Computed values

| Formula | Space group | Case | Theory | Remark | Result |
|---|---|---|---|---|---|
| Rh6SnSb | #225 | - | LAK | - | mean density of states in a window of roughly ±0.4 eV centred on EF 0.810 states/eV per atom |
| NbVMo3(001) | #63 | t_film = 8.8 Å | PET-OMAD-S (machine-learned potential) | - | E_surf 2.76 J/m2 |
| AuAg2 | #139 | Pd substituting for Ag (Pd_{Ag}), on 1 of 18 sublattice sites | r²SCAN+SOC | doubtful | mean density of states in a window of roughly ±0.4 eV centred on EF 0.239 states/eV per atom |
| CaAu6Zn6 | #12 | neutral Zn monovacancy (V_{Zn}) (site 1 of 2), 26 atoms per supercell | DFT (PBEsol) | - | mean density of states in a window of roughly ±0.4 eV centred on EF 0.302 states/eV per atom |